DFT results

Within rev-vdW-DF2//r²SCAN+rVV10, the reaction ZnEt2 → ZnEt* + Et* (ZnEt2 = diethylzinc) on a-Al2O3 with a surface OH coverage of 7.2 per nm² (1.11 nm² periodic slab model) (remark: not checked against measurements; one patch of a glass that a learned potential made; other bonds change too; the slab has a lower form) is found to have a reaction energy from the separated reactants to the adsorbed products of 0.03 eV.
The reaction [C4H10O3Si]H* + HfCl4 → [C4H10O3Si]HfCl3* + HCl at a full inhibitor layer of butyltrihydroxysilane (bound by Si(nBu)(OH)3 + OH* → SiC4H11O3* + H2O; 4.2 per nm²) on amorphous HfO2 with 6.7 OH per nm² (1.19 nm² cell, gas at 10 Pa) was studied in transition-state theory on r²SCAN+rVV10 (remark: not checked against measurements; from a constrained structure, not a true saddle; one patch of a glass that a learned potential made; the products lie above the transition state; the reference layer relaxed to a lower form; the separated products may be too high; with estimated vibrations), where its log10 of the net rate per site in s⁻¹ at 150 °C, ignoring competing reactions equals -2.3, its log10 of the net rate per site in s⁻¹ at 250 °C, ignoring competing reactions equals -1.8 and its log10 of the net rate per site in s⁻¹ at 350 °C, ignoring competing reactions equals -1.6.
The reaction AlHMe2 → AlC2H6* + H* (AlHMe2 = hydridodimethylaluminium) at a full inhibitor layer of (dimethylamino)trimethylsilane (bound by SiMe3(NMe2) + H* → SiC3H9* + C2H7N; 2.8 per nm²) on a-SiO2 with a surface OH coverage of 4.1 per nm² (lateral cell area 1.45 nm², under 10 Pa of gas) was studied in transition-state theory on HSE06-D3(BJ)//r²SCAN+rVV10 (remark: not checked against measurements; one patch of a glass that a learned potential made; the slab has a lower form; with estimated vibrations), where its Arrhenius activation energy of the surface reaction starting from the adsorbed state at 250 °C equals 0.75 eV, its base-10 logarithm of the unimolecular rate constant from the adsorbed state in s⁻¹ at 250 °C equals 5.6, its log10 kr (reverse reaction, kr in s⁻¹) at 250 °C equals -9.1 and its log10 of the reaction probability per impingement at T = 250 °C equals -7.5.
Within optB88-vdW//r²SCAN+rVV10, the reaction C8H18O3P* + H2O → OctPO3H2 + OH* at a full inhibitor layer of octylphosphonic acid (bound by OctPO3H2 → PC8H18O3* + ½ H2; 5.4 per nm²) on bare (111) face of copper (1.48 nm² periodic slab model) (remark: r2SCAN+rVV10 missed its lab check on layers' densities and losses; a higher saddle may lie on the way; an unconfirmed saddle; includes a rearrangement of the surface; other bonds change too) is found to have an activation barrier from the adsorbed state of 0.66 eV.
The reaction [C6H6N]* + ZrCp(NMe2)3 → NMe2* + [C6H6N]Zr(C5H5)(NMe2)2 (ZrCp(NMe2)3 = (cyclopentadienyl)tris(dimethylamido)zirconium) at a full inhibitor layer of aniline (bound by aniline → C6H6N* + ½ H2; 4.5 per nm²) on pristine TiN(100) (lateral cell area 1.78 nm², under 10 Pa of gas) was studied in transition-state theory on optB88-vdW//r²SCAN+rVV10 (remark: not checked against measurements; from a constrained structure, not a true saddle; its electronic state is in doubt; with estimated vibrations), where its base-10 logarithm of the unimolecular rate constant from the adsorbed state in s⁻¹ at 250 °C equals -47.5.
The reaction Cl* + Si3H8 → H* + SiH(SiH3)2Cl on 2×1-reconstructed Si(100) with both atoms of each dimer terminated by one Cl apiece (1.18 nm² periodic slab model) was studied in rev-vdW-DF2//r²SCAN+rVV10 (remark: r2SCAN+rVV10 missed its lab check on barriers), where its activation barrier from the adsorbed state equals 1.53 eV and its transition-state energy relative to the separated reactants equals 1.21 eV.
Within transition-state theory on rev-vdW-DF2//r²SCAN+rVV10, the reaction MoF6 → MoF4* + F* + F* (in which further bonds part too) on bare WC(0001), ending in W (0.88 nm² cell, gas at 10 Pa) (remark: this method missed its lab check on sticking probabilities; a higher saddle may lie on the way; an upper limit; no saddle was found; other bonds change too) is found to have a log10 of the net rate per site in s⁻¹ at 150 °C, ignoring competing reactions of 4.2, a log10 of the net rate per site in s⁻¹ at 250 °C, ignoring competing reactions of 4.2, a log10 of the net rate per site in s⁻¹ at 350 °C, ignoring competing reactions of 4.2 and a log10 of the net rate per site in s⁻¹ at 450 °C, ignoring competing reactions of 4.1.
The reaction [C4H9S]* + W(CO)6 → [C4H9S]W(CO)5* + CO at a full inhibitor layer of butanethiol (bound by BuSH → C4H9S* + ½ H2; 6.1 per nm²) on bare W(110) (1.48 nm² cell) was studied in rev-vdW-DF2//r²SCAN+rVV10 (remark: not checked against measurements; other bonds change too), where its overall reaction energy, separated reactants to separated products equals 1.97 eV.
The reaction C3H9OSi* + H* → C3H10OSi at a full inhibitor layer of (dimethylamino)trimethylsilane (bound by SiMe3(NMe2) + H* → SiC3H9* + C2H7N; 2.8 per nm²) on hydroxylated w-ZnO(0001) with 5.6 bridging OH nm⁻² (1.44 nm² periodic slab model) was studied in transition-state theory on optB88-vdW//r²SCAN+rVV10 (remark: r2SCAN+rVV10 missed its lab check on layers' densities and losses; the polar slab has an unscreened field), where its Ea,des of the gaseous product at 250 °C (Arrhenius) equals 1.56 eV and its log10[k_des(product) (s⁻¹)] at 250 °C equals 3.2.
The reaction MoO2Cl2 → MoO2Cl* + Cl* at a full inhibitor layer of (dimethylamino)dimethyl(octyl)silane (bound by SiMe2(nOct)(NMe2) → SiC12H28N* + ½ H2; 2.6 per nm²) on bare (110) face of molybdenum (1.54 nm² periodic slab model) was studied in r²SCAN+rVV10 (remark: not checked against measurements; other bonds change too; the inhibitors move aside, over an unknown barrier), where its reaction energy from the separated reactants to the adsorbed products equals -3.76 eV.
Within transition-state theory on r²SCAN+rVV10, the reaction Mo(NMe2)3* + H2 → MoH(NMe2)2* + HNMe2 on amorphous MoO3 with 4.1 OH per nm² (a model of molybdenum's native oxide), carrying the product of O-H* + Mo(NMe2)4 → O-Mo(NMe2)3* + HNMe2 (lateral cell area 1.46 nm², under 10 Pa of gas) (remark: not checked against measurements; a spin crossing wasn't calculated; includes a rearrangement of the surface; its electronic state is in doubt; one patch of a glass that a learned potential made; the precursor's own reaction is doubtful) is found to have an Arrhenius activation energy of the surface reaction starting from the adsorbed state at 250 °C of 0.97 eV, a log₁₀ of the Arrhenius prefactor for the surface reaction starting from the adsorbed state, in s⁻¹, at 250 °C of 12.3 and a base-10 logarithm of the unimolecular rate constant from the adsorbed state in s⁻¹ at 250 °C of 3.0.
Within transition-state theory on r²SCAN+rVV10, the reaction O-H* + HfCp2Cl2 → O-Hf(C5H5)2Cl* + HCl (HfCp2Cl2 = dichlorobis(cyclopentadienyl)hafnium) on disordered RuO2/Ru(0001) with 3.8 OH nm⁻², a stand-in for ruthenium's native oxide (lateral cell area 1.57 nm², under 10 Pa of gas) (remark: not checked against measurements; one patch of a glass that a learned potential made) is found to have an Ea,des of the gaseous product at 250 °C (Arrhenius) of 0.49 eV, a base-10 logarithm of the Arrhenius A factor for release of the gaseous product from the surface, in s⁻¹, at 250 °C of 15.2 and a log10[k_des(product) (s⁻¹)] at 250 °C of 10.4.
The reaction Ru(chd)(CO)3 → Ru(chd)(CO)2* + CO* (Ru(chd)(CO)3 = tricarbonyl(1,3-cyclohexadiene)ruthenium) at a full inhibitor layer of (dimethylamino)trimethylsilane (bound by SiMe3(NMe2) → SiC5H14N* + ½ H2; 1.9 per nm²) on bare (0001) face of ruthenium (lateral cell area 1.57 nm², under 10 Pa of gas) was studied in transition-state theory on r²SCAN+rVV10 (remark: not checked against measurements; from a constrained structure, not a true saddle; may include the layer's own decomposition; the inhibitors move aside, over an unknown barrier; the rate leaves out the wait in a deeper state, so may be far too fast; the top may be a constrained point on the way into the layer; with estimated vibrations), where its log10 of the net rate per site in s⁻¹ at 150 °C, ignoring competing reactions equals 4.2.
H2 adsorbed on AlN(0001), with NH2 on three in four of the top Al atoms and NH3 on the rest, carrying the product of Mo(C6H6)2 → Mo(C6H6)* + C6H6 (1.00 nm² periodic slab model) was studied in HSE06-D3(BJ)//r²SCAN+rVV10 (remark: not checked against measurements; its electronic state is in doubt; the polar slab has an unscreened field; the precursor's own reaction is doubtful), where its adsorption energy of the intact molecule, negative when bound equals -0.07 eV.
Within transition-state theory on optB88-vdW//r²SCAN+rVV10, H2 adsorbed on amorphous Si3N4 with 4.3 NH2 and 4.3 NH per nm², carrying the product of N-H* + Ru(cymene)(chd) → N-Ru(cymene)(chd·H)* (lateral cell area 1.16 nm², under 10 Pa of gas) (remark: not checked against measurements; one patch of a glass that a learned potential made; the reference surface relaxed to a lower form; the slab has a lower form) is found to have a log10(θ) at adsorption-desorption equilibrium for the intact molecule, 250 °C, reactions ignored of -8.2.
H2 adsorbed on Cu2O(100) with 5.6 bridging OH per nm² (a model of copper's native oxide), carrying the product of O-H* + Ru(EtCp)(NC4H4) → O-Ru(EtCp)* + pyrrole (1.43 nm² periodic slab model) was studied in r²SCAN+rVV10 (remark: the precursor's own reaction is doubtful), where its change in surface dipole moment per simulation cell upon adsorption (positive when its positive end faces outward) equals 0.00 e Å, its vibrational zero-point term in the adsorption energy equals 0.06 eV and its adsorption entropy from harmonic vibrational frequencies at 250 °C and 1 bar equals -80 J/(mol K).
Within HSE06-D3(BJ)//r²SCAN+rVV10, the reaction O-H* + Zr(NMe2)4 → O-Zr(NMe2)3* + HNMe2 (Zr(NMe2)4 = tetrakis(dimethylamido)zirconium) at a full inhibitor layer of aniline (bound by aniline + OH* → C6H6N* + H2O; 2.3 per nm²), less one molecule per cell, on m-ZrO2(-111) hydroxylated with 4.5 bridging OH nm⁻² (1.33 nm² periodic slab model) (remark: not checked against measurements; other bonds change too) is found to have a transition-state energy relative to the separated reactants of -2.29 eV, an activation barrier from the adsorbed state of 0.03 eV, a ΔETS, inhibited minus uninhibited surface, each at its best site of 0.51 eV, a reaction energy from the separated reactants to the adsorbed products of -2.45 eV and an overall reaction energy, separated reactants to separated products of -2.57 eV.
The reaction MoO2(acac)2 → C10H13MoO6* + H* (by C-H scission; MoO2(acac)2 = bis(acetylacetonato)dioxomolybdenum) on bare Pt(111) (1.67 nm² cell) was studied in r²SCAN+rVV10 (remark: its electronic state is in doubt), where its Bader charge of the reacting Pt atom at the transition state equals 0.05 e, its Bader charge of the reacting C atom at the transition state equals -0.10 e and its Bader charge of the reacting H atom at the transition state equals 0.08 e.